Computed values

compound, space group, case, functional, remark, result
SrO4, P2/m, -, r2SCAN+D3(BJ), -, DOS near E_F (about ±0.2 eV) 1.177 states/eV per atom
Cu2CdSiS3Te, Cm, -, B3LYP, -, theoretical direct band gap 2.171 eV
EuAgTeF, P4/nmm, -, PBEsol, -, elastic modulus C44 28.24 GPa; maximum site-projected spin moment 6.765 μB; Poisson's ratio (Voigt–Reuss–Hill average) 0.316; polycrystalline longitudinal elastic wave velocity v_l 3.320 km/s; transverse elastic wave velocity in the polycrystal 1.723 km/s; Debye temperature from elastic constants 207.8 K
Sr4CuAg3Zn2, Cm, -, HSE06, -, theoretical energy band gap 0.00 eV
PdPb4, Ccce, in the unit cell of PdSn4, PBEsol, -, mean nearest-neighbour (NN) spacing 2.758 Å; average distance from the Pb site to its 2 nearest neighbors 2.794 Å
Rh4CuAl3, R-3m, -, PBEsol, -, E_f -0.85 eV per atom
YGeTaO6, P312, (0001) in-plane biaxial strain of -1%, HSE06, -, theoretical energy band gap 5.23 eV
LiAg2MoO3F3, R3, in the unit cell of Na2LiMoO3F3, PBEsol, -, theoretical energy band gap 1.84 eV
double perovskite Cs2CuBiCl6, Fm-3m, -, GAM, -, E_f -1.37 eV per atom
MgCdZnHgTe4, Pmm2, -1% uniaxial strain along [010], r2SCAN, -, longest Te bond length in the first coordination shell 2.833 Å; mean lateral strain ε_lat 0.315 %
Zn2OCl2, Fddd, +1% uniaxial strain along [001], PBEsol, -, strain energy 0.505 meV atom⁻¹; longitudinal stress in uniaxial tension (+) or compression (−) 0.970 GPa
AlGeP, P3m1, -, HSE06, -, energy at which optical absorption first reaches 10 per micrometre 2.906 eV; spectral reflectance at 589 nm 29.62 %; refractive index n (λ = 589 nm) 3.372; imaginary part of the refractive index at 589 nm 0.226; refractive index n (λ = 193 nm) 1.776; imaginary part of the refractive index at 193 nm 3.072
Na2Ge2Se5, P21/c, -, HSE06, -, electron effective mass m* 0.32 m₀
TiSi3O8, P2/m, (001) in-plane biaxial strain of +1.5%, revTPSS, -, "directionally averaged hole effective mass (harmonic mean) 1.489 m₀; strain energy 5.274 meV atom⁻¹; average in-plane normal stress (+ tensile, − compressive) 7.041 GPa"
ZrHfSe2Te2, P2/m, +3% [100] uniaxial strain, rev-vdW-DF2, -, strain energy 2.411 meV atom⁻¹; longitudinal stress in uniaxial tension (+) or compression (−) 0.836 GPa
Mg3CdHf4Pt6, Pm, -, PET-OMat-S (machine-learned potential), -, volume per atom 19.0 A^3/atom
Pt2NiAl3, R3m, -, PET-OMat-S (machine-learned potential), -, K_0 132 GPa
CdHgZn2Te2Se2, P1, -, r2SCAN, -, E_f -0.56 eV per atom
Cr3Fe5, Cmmm, "+2% biaxial strain in the (001) plane, other dimensions held", r2SCAN, doubtful, total magnetic moment per atom 0.33 μ_B/atom
In2SnC, P63/mmc, -, r2SCAN, -, D_calc 7.520 g/cm³; mean nearest-neighbour (NN) spacing 2.583 Å; unit-cell parameter a 3.524 Å; cell parameter along the c axis 14.80 Å; average distance from the C site to its 6 nearest neighbors 2.377 Å
Ni2Fe, P2/m, -, PBEsol+DMFT, -, largest screened d-shell local moment in the paramagnetic phase 2.207 μB; largest instantaneous d-shell magnetic moment 2.565 μB
Y5N3O3, Pmm2, -, GW (G₀W₀@r2SCAN), -, theoretical direct band gap 3.444 eV
BeSiN2, Pca21, -, PBEsol+D3(BJ), doubtful: it includes the strain energy of another functional's geometry, E_f -1.26 eV per atom
TiZnPb2, P4/mmm, -, HSE03, -, DOS near E_F (about ±0.2 eV) 0.507 states/eV per atom; Hill-averaged shear modulus G_H 18.99 GPa; E_Hill 52.16 GPa; elastic modulus C11 101.5 GPa; elastic modulus C12 38.60 GPa; elastic modulus C13 55.37 GPa
ScBi3Ru2O9, C2/m, at 15 gigapascals, r2SCAN, -, unit-cell parameter a 16.45 Å; lattice parameter b 5.648 Å; cell parameter along the c axis 3.910 Å; D_calc 9.344 g/cm³; mean nearest-neighbour (NN) spacing 2.034 Å; minimum first-shell distance around Bi 2.312 Å
GeSiO4, I41md, "biaxially strained by +3% in the (001) plane, cell otherwise fixed", PET-OMAD-S (machine-learned potential), -, "strain energy 21.68 meV atom⁻¹; average in-plane normal stress (+ tensile, − compressive) 12.18 GPa"
CoPt7, Fm-3m, no spin, PBEsol, doubtful, relative energy (reference: run with ferromagnetic initial moments) 507.8 meV per Co atom
CsTcF6, R-3m, -, r2SCAN, doubtful: two programs disagree under PBEsol, unit-cell parameter a 5.637 Å; cell parameter along the c axis 15.63 Å
TiWN2, P3m1, -0.8% [1-100] uniaxial strain, PBEsol, -, DOS near E_F (about ±0.2 eV) 0.608 states/eV per atom; strain energy 0.421 meV atom⁻¹; longitudinal stress in uniaxial tension (+) or compression (−) -1.286 GPa
USb2, P4/nmm, -, TASK, not the ground state, total magnetic moment per atom 0.69 μ_B/atom
TaAg, P4/nmm, -, PET-OMat-S (machine-learned potential), -, E_f 0.27 eV per atom
BaHfN2O8, P-3m1, -, MACE-MPA-0+D3(BJ) (machine-learned potential), -, volume per atom 13.7 A^3/atom